Simulation summary

- SrRu2BP [I4mm, no. 107]: r2SCAN meta-GGA nearest neighbours (Ru–B) 2.12 Å, nearest neighbours (Ru–P) 2.28 Å, nearest neighbours (Sr–Ru) 3.28 Å
- KAgF3 [Pnma, no. 62]: r2SCAN meta-GGA gap slope with pressure -43.0 meV/GPa, calculated gap slope with log volume 2.13 eV, calculated least direct gap slope with log volume 1.57 eV, log moment slope with log volume 0.04, hydrostatic bulk modulus 49.6 GPa